| formula | space group | method | result |
|---|---|---|---|
| Ti-W-Cu compound TiWCu | #129 | LDA | N(E) within ~0.2 eV of EF 0.524 states/eV per atom |
| titanium iron boride Ti2FeB6 | #166 | HSE06 | N(E) within ~0.2 eV of EF 0.162 states/eV per atom; spin polarisation in the vicinity of the Fermi level 59.47 %; isotropic shear modulus μ (Hill approximation) 226.9 GPa; Hill-averaged Young's modulus 523.2 GPa; C11 638.9 GPa; C12 99.03 GPa |